First-principles data

DFT-r2SCAN predicts that LiYbPb in P-6m2 has a largest atomic moment of 0.22 μB, a magnetisation of 0.00 T, a size of the spin polarisation at Fermi level of 0.00 % and a lead of parallel spins over the best other order of -6 meV per magnetic atom. r2SCAN+U gives rhombohedral Zn2NiSeO6 in R3, rhombohedral a largest atomic moment of 1.69 μB, a magnetisation of 0.00 T and a lead of parallel spins over the best other order of -1 meV per magnetic atom.